DFT results

HfOBr (space group P4/nmm) (non-spin-polarized) was studied in r2SCAN+rVV10, where its mass density equals 8.43 g/cc, its cohesive energy (E_coh) equals 5.88 eV/atom and its DOS at the Fermi level equals 0.825 per eV per atom.

Zr3C2 (zirconium carbide) (space group C2/c) was studied in r2SCAN meta-GGA, where its mass density equals 6.28 g/cc, its energy above the lowest-energy combination of other phases equals -14 meV/atom, its cohesive energy (E_coh) equals 7.34 eV/atom and its DOS at the Fermi level equals 0.37 per eV per atom.